First-principles data

ZrS [P-62m] by r²SCAN → bulk elastic modulus 123 GPa
Sr2IrH5 [I4mm] by MACE-MPA-0 (machine-learned potential) → bulk elastic modulus 48 GPa
Rh4NiAg5 [P3m1] by PET-OMat-S (machine-learned potential) → bulk elastic modulus 140 GPa
Hf2IrPtCu2Al2 [P-4m2] by PET-OMat-S (machine-learned potential) → bulk elastic modulus 167 GPa
V5CuOs4 [P4/mmm] by r²SCAN → bulk elastic modulus 278 GPa
Hf6CoSe2 [P-62m] by rVV10 → bulk elastic modulus 128 GPa
TiZr7 [Immm] by MACE-MPA-0 (machine-learned potential) → bulk elastic modulus 91 GPa
PdGe2 [Cmce], fixed CoGe2 cell by GGA-PBEsol → bulk elastic modulus 290 GPa